{"formula": "cubic YRuBi", "sg": "F-43m, No. 216", "xc": "SevenNet-0 (machine-learned potential)", "longitudinal wave speed cL in a polycrystal [km s⁻¹]": 3.614, "aggregate shear-wave velocity VS [km s⁻¹]": 1.687, "θD from elastic constants [K]": 195.2}
{"formula": "FeAl", "sg": "Pm-3m", "xc": "PW91", "longitudinal wave speed cL in a polycrystal [km s⁻¹]": 7.327, "aggregate shear-wave velocity VS [km s⁻¹]": 4.154, "θD from elastic constants [K]": 603.0}
{"formula": "cubic Mg7Nb", "sg": "Fm-3m, No. 225", "xc": "GGA-PBE", "longitudinal wave speed cL in a polycrystal [km s⁻¹]": 5.908, "aggregate shear-wave velocity VS [km s⁻¹]": 3.382, "θD from elastic constants [K]": 404.2}
{"formula": "cubic ordered Sc0.25In0.75N", "sg": "Pm-3m, No. 221", "xc": "GGA-PBE", "longitudinal wave speed cL in a polycrystal [km s⁻¹]": 6.421, "aggregate shear-wave velocity VS [km s⁻¹]": 3.693, "θD from elastic constants [K]": 523.2}
{"formula": "cubic Pt2Y", "sg": "Fd-3m, No. 227", "xc": "PET-OMat-S (machine-learned potential)", "longitudinal wave speed cL in a polycrystal [km s⁻¹]": 4.175, "aggregate shear-wave velocity VS [km s⁻¹]": 2.183, "θD from elastic constants [K]": 272.9}
{"formula": "antiperovskite Sc3BPb", "xc": "GGA-PBEsol", "longitudinal wave speed cL in a polycrystal [km s⁻¹]": 5.518, "aggregate shear-wave velocity VS [km s⁻¹]": 3.466, "θD from elastic constants [K]": 420.0}
{"formula": "fcc metallic silver", "experiment": "longitudinal speed of sound 3.6 km/s (isotropic), transverse speed of sound 1660 m/s, Debye temperature 225 K (fcc, bulk value)", "xc": "EAM (force field)", "longitudinal wave speed cL in a polycrystal [km s⁻¹]": 3.819, "aggregate shear-wave velocity VS [km s⁻¹]": 1.871, "θD from elastic constants [K]": 242.8}
{"formula": "cubic BaSrV2O6", "sg": "Fm-3m, No. 225", "xc": "PET-OMat-S (machine-learned potential)", "longitudinal wave speed cL in a polycrystal [km s⁻¹]": 6.758, "aggregate shear-wave velocity VS [km s⁻¹]": 3.636, "θD from elastic constants [K]": 521.7}
{"formula": "ScF3", "sg": "Pm-3m", "xc": "PET-MAD-S 1.6 (machine-learned potential)", "longitudinal wave speed cL in a polycrystal [km s⁻¹]": 7.660, "aggregate shear-wave velocity VS [km s⁻¹]": 4.048, "θD from elastic constants [K]": 530.6}
{"formula": "cubic tetramanganese nitride", "sg": "Pm-3m, No. 221", "xc": "r2SCAN+rVV10", "remark": "doubtful", "longitudinal wave speed cL in a polycrystal [km s⁻¹]": 5.519, "aggregate shear-wave velocity VS [km s⁻¹]": 3.054, "θD from elastic constants [K]": 436.7}
{"formula": "cubic ZnFe2Se4", "sg": "Fd-3m, No. 227", "xc": "MACE-MPA-0 (machine-learned potential)", "longitudinal wave speed cL in a polycrystal [km s⁻¹]": 4.042, "aggregate shear-wave velocity VS [km s⁻¹]": 2.225, "θD from elastic constants [K]": 276.0}
{"formula": "L12 Co3Pt", "xc": "SevenNet-l3i5 (machine-learned potential)", "longitudinal wave speed cL in a polycrystal [km s⁻¹]": 5.172, "aggregate shear-wave velocity VS [km s⁻¹]": 2.808, "θD from elastic constants [K]": 405.3}
{"formula": "rock-salt lanthanum monosulphide", "sg": "Fm-3m, No. 225", "experiment": "Debye temperature 276 K (NaCl type, calorimetric, from specific heat at helium temperatures)", "xc": "PET-OMat-S (machine-learned potential)", "longitudinal wave speed cL in a polycrystal [km s⁻¹]": 4.611, "aggregate shear-wave velocity VS [km s⁻¹]": 2.349, "θD from elastic constants [K]": 266.6}
{"formula": "orthorhombic In3P2As", "sg": "C2221, No. 20", "xc": "PBEsol+D3", "longitudinal wave speed cL in a polycrystal [km s⁻¹]": 4.505, "aggregate shear-wave velocity VS [km s⁻¹]": 2.396, "θD from elastic constants [K]": 268.0}
{"formula": "trigonal AgCo2", "sg": "P-3m1, No. 164", "xc": "GGA-PBE", "longitudinal wave speed cL in a polycrystal [km s⁻¹]": 4.954, "aggregate shear-wave velocity VS [km s⁻¹]": 2.590, "θD from elastic constants [K]": 363.8}
{"formula": "zinc-blende Si0.5Ge0.5", "sg": "F-43m, No. 216", "xc": "r²SCAN", "longitudinal wave speed cL in a polycrystal [km s⁻¹]": 6.659, "aggregate shear-wave velocity VS [km s⁻¹]": 4.040, "θD from elastic constants [K]": 478.6}
{"formula": "fcc copper", "experiment": "longitudinal speed of sound 4760 m/s (298 K, annealed), transverse speed of sound 2300 m/s (298 K), Debye temperature 315 K (fcc)", "xc": "WC", "remark": "doubtful", "longitudinal wave speed cL in a polycrystal [km s⁻¹]": 5.243, "aggregate shear-wave velocity VS [km s⁻¹]": 2.538, "θD from elastic constants [K]": 378.4}
{"formula": "cubic Lu4Bi3P", "sg": "Pm-3m, No. 221", "xc": "GGA-PBEsol", "remark": "doubtful", "longitudinal wave speed cL in a polycrystal [km s⁻¹]": 3.471, "aggregate shear-wave velocity VS [km s⁻¹]": 2.042, "θD from elastic constants [K]": 225.3}
{"formula": "rhombohedral gallium monophosphide", "sg": "R-3m, No. 166", "experiment": "GaP (F-43m): longitudinal speed of sound 6.3 km/s, transverse speed of sound 3.75 km/s; GaP (sphalerite, F-43m): Debye temperature 446 K", "xc": "rSCAN", "longitudinal wave speed cL in a polycrystal [km s⁻¹]": 6.244, "aggregate shear-wave velocity VS [km s⁻¹]": 3.713, "θD from elastic constants [K]": 446.3}
{"formula": "cubic ordered CaTe0.75Se0.25", "sg": "Pm-3m, No. 221", "xc": "MACE-MPA-0 (machine-learned potential)", "longitudinal wave speed cL in a polycrystal [km s⁻¹]": 4.230, "aggregate shear-wave velocity VS [km s⁻¹]": 2.544, "θD from elastic constants [K]": 265.8}
{"formula": "C15 CaPt2", "sg": "Fd-3m", "xc": "PET-OMat-S (machine-learned potential)", "longitudinal wave speed cL in a polycrystal [km s⁻¹]": 3.965, "aggregate shear-wave velocity VS [km s⁻¹]": 2.053, "θD from elastic constants [K]": 256.1}
{"formula": "cubic ordered Ba0.25Ca0.75", "sg": "Fm-3m, No. 225", "xc": "PBE+SOC", "longitudinal wave speed cL in a polycrystal [km s⁻¹]": 3.266, "aggregate shear-wave velocity VS [km s⁻¹]": 1.818, "θD from elastic constants [K]": 167.9}
{"formula": "B3 beryllium monosulfide", "xc": "PET-OMat-S (machine-learned potential)", "longitudinal wave speed cL in a polycrystal [km s⁻¹]": 8.738, "aggregate shear-wave velocity VS [km s⁻¹]": 5.257, "θD from elastic constants [K]": 709.7}
{"formula": "NaCl-type stannous sulfide", "experiment": "SnS (Pnma): longitudinal speed of sound 3715 m/s (ultrasonic pulse echo), transverse speed of sound 1701 m/s, or 1.701 km/s (ultrasonic pulse echo), Debye temperature 198 K (from elastic constants, ultrasonic pulse echo)", "xc": "GGA-PBE", "longitudinal wave speed cL in a polycrystal [km s⁻¹]": 4.390, "aggregate shear-wave velocity VS [km s⁻¹]": 2.505, "θD from elastic constants [K]": 283.5}